Computed values

Q: What does DFT-r2SCAN give for C on Ga's site with added H near the interface of Si3N4 on the polar faces of GaN (3.7 Å deep in GaN, interface 1, Ga-face (0001) GaN/Si₃N₄) (remark: one site in one model; shallow levels aren't counted; the passivant doesn't stay bonded at the defect)?
A: The charge state with minimum formation energy at the GaN VBM is 2 e and the charge state with the lowest formation energy for E_F at the CBM of GaN is 0.00 e.

Task: estimate the DFT-HSE06 result for a Ga vacancy with added 3 H near the interface of SiO2 on the polar faces of GaN (3.3 Å deep in GaN, interface 1, Ga-face (0001) GaN/SiO₂) (remark: one site in one model; shallow levels aren't counted).
Answer: charge state with minimum formation energy at the GaN VBM 1 e and charge state with the lowest formation energy for E_F at the CBM of GaN 0.00 e